| compound | space group | theory | calculated band gap [eV] |
|---|---|---|---|
| RuO(AsO4) | P4/n | r²SCAN | 0.8 |